protonolysis reaction MoF5 + (CH3)3CNH2 → Mo((CH3)3CNH)F4 + HF in the gas phase / transition-state theory with Eckart tunneling on r²SCAN-D4//ωB97X-D3(BJ) (remark: the same calculation in ωB97M-V missed its lab check on rates; overstated, as the saddle lies below the reactants) / log10 of the bimolecular rate constant in cm³/(molecule·s) at 100 °C (high-pressure limit) -13.3 / log10 of the bimolecular rate constant in cm³/(molecule·s) at 200 °C (high-pressure limit) -13.8 / log10 of the bimolecular rate constant in cm³/(molecule·s) at 300 °C (high-pressure limit) -14.1 / log10 of the bimolecular rate constant in cm³/(molecule·s) at 400 °C (high-pressure limit) -14.3